Computed values

Pca2₁ HfO2:C (1.56% anion-site substitution, 1.56% of O sites vacant for charge compensation), Hf32CO62 cell, zero applied stress, homogeneous P reversal with polar → spacer and spacer → polar layer transformation
functional: r2SCAN
remark: not checked against measurements
energy of the reversed state relative to the start, with the dopants left in place: 12.6 meV per formula unit
spontaneous polarization (half the charge switched along c): 47.7 μC/cm²

gaseous AlMe2(NSi2H6), name: (disilylamido)dimethylaluminium
functional: G0W0@ωB97X-D3(BJ)//ωB97X-D3(BJ)
remark: not checked against measurements
binding energy of occupied level 8 (counted from the highest, with levels of like energy grouped): 13.3 eV
binding energy of occupied level 9 (counted from the highest, with levels of like energy grouped): 14.0 eV
binding energy of occupied level 10 (counted from the highest, with levels of like energy grouped): 14.6 eV
binding energy of occupied level 11 (counted from the highest, with levels of like energy grouped): 17.3 eV
binding energy of occupied level 12 (counted from the highest, with levels of like energy grouped): 18.2 eV
binding energy of occupied level 13 (counted from the highest, with levels of like energy grouped): 22.0 eV

N on Si's site near the interface of SiO2 on Si(001) (model 2), at a depth of 0.8 Å in amorphous SiO2 from interface 1
functional: r2SCAN
remark: one site in one model; shallow levels aren't counted; includes a wider rearrangement of the stack; its rebonding leaves an atom further out short of a bond; its depth differs with its charge
stable charge with the Fermi level at the VBM of Si: 1 e
stable charge with the Fermi level at the CBM of Si: -1 e

hydroxylated m-ZrO2(-111) slab with 4.5 bridge-bonded OH per nm² of surface, Cl atom (bonded to Si; accepting an H bond from O) of intact adsorbed Si(nPr)Cl3, θ = 0.75 nm⁻²
functional: r²SCAN ΔSCF on r²SCAN+rVV10 geometries
remark: its lab check passed, but had no case like this; partly dissociated, with a bond stretched by over 18%; at best metastable, as a reacted form is lower; a bond of the surface opens
core-level Cl 2p3/2 binding energy (from the vacuum level of the adsorbate-free surface, calibrated to one measured line): 203.04 eV

reaction Mo(N(CH3)2)4(g) + 5/2 N2H4(g) → MoN(s) + 8 HCN(g) + 13 H2(g)
functional: RPBE//rev-vdW-DF2
remark: this method missed its lab check, putting depositions too far uphill
electronic reaction energy: 10.00 eV
reaction free energy with each gas at 1 bar (200 °C): -4.57 eV
reaction free energy with each gas at 1 bar (300 °C): -6.92 eV
reaction free energy with each gas at 1 bar (400 °C): -9.30 eV

Nb adatom on free-standing 1L 1H-MoSe2 with a MoSe6 nanopore (one Mo and all six Se bonded to it absent), where the adatom comes to rest
functional: r²SCAN+rVV10
Bader charge of Nb: 1.22 e
Hirshfeld moment of Nb: 0.03 μB
net spin moment: 1 μB
shortest Nb-Se distance: 2.61 Å
shortest Nb-Mo distance: 2.98 Å

cubic diamond (C), (V(C) + Mg(C)) complex, charge +1, spin 3/2, about C2h symmetry, nucleus: C with 4 C at 1.53 to 1.55 Å, 2.4 Å from the atom with the most spin, mean of 2 alike
functional: r²SCAN on HSE06 geometries
remark: a state with opposed spins is lower; the ground state is unsure; in a test radical the isotropic part was over 25% off the all-electron value
isotropic ¹³C hyperfine coupling a: 9.38 MHz
axial ¹³C hyperfine coupling b (A∥ = a + 2b): 1.68 MHz

monoclinic HfO2, (F(O) + Ba(Hf)) complex, charge 0, spin 1/2, on the O site with 3 Hf at a mean 2.08 Å, about C1 symmetry, nucleus: Ba with 1 F at 2.40 Å and 7 O at 2.40 to 3.25 Å, part of the defect, 4.43 Å from the atom with the most spin
functional: r²SCAN on HSE06 geometries
remark: this charge is never the stable one
quadrupole coupling eQVzz/h of ¹³⁷Ba: -116 MHz
net spin on the atom (in its Voronoi cell): 0.024 electrons

clean Cu(100), ordered monolayer of C6H6O (R-OH → RO* + ½ H2, R = phenyl), surface density 5.26 molecules per nm², 2 in each cell
functional: r²SCAN+rVV10 on rev-vdW-DF2 geometries
remark: this kind of calculation missed its lab check; such changes were mostly too negative
change in work function on coating: -0.51 eV

Si–N bond-breaking reaction of the SiCN model cluster Si(CH3)(NH2)2-NHSiH3 with HF and H3PO4 in water, 3 additional explicit water molecules, 1 M preassociated etchant, associative pathway
functional: r²SCAN-D4/SMD//B3LYP-D4
remark: this method missed its lab check; in ωB97M-V/SMD it lies below a neighboring minimum, so is no barrier from that side
Gibbs energy of the second transition state relative to the separated reactants (H transfer, 25 °C): -54.3 kJ/mol

amorphous Ga-Zn oxide (Ga:Zn = 1:1), O atom (bonded to 1 Ga and 2 Zn at 1.86 to 2.04 Å), defect-free, quenched sample 6
functional: r2SCAN
remark: such values missed their lab check; a learned potential made the glass; the sign means little, as η is near 1
quadrupole coupling C_Q of ¹⁷O: -3.57 MHz
field-gradient asymmetry η: 0.90

bare (001) face of tetragonal W2N adopting the β-Mo2N structure, ordered monolayer of the thiol C4H10S (R-SH → RS* + ½ H2, R = butyl)
functional: rev-vdW-DF2
remark: not checked against measurements; the uncoated surface has a lower, rebuilt form; a small difference, which magnifies errors
reaction energy per added molecule (on going from 3.64 to 5.46 per nm², negative if favourable): -2.5 eV